Simulation summary

formula	space group	method	DOS(EF) [per eV per atom]
Ti6MoFe5	Cmmm	r²SCAN	0.64
Nb6GaC4	Cmcm	r²SCAN	0.35
CaAu6Al	P4/mmm	r²SCAN	0.40
YCo2Rh2B4	P42mc	r²SCAN	0.29
NiRhSi	Pnma	r²SCAN	0.63
Zr6Co16Ge7	Fm-3m	r²SCAN	0.40
ZrNb4Mn5	P4/mmm	r²SCAN	0.51
IrPt2Cu	Cmmm	r²SCAN	0.68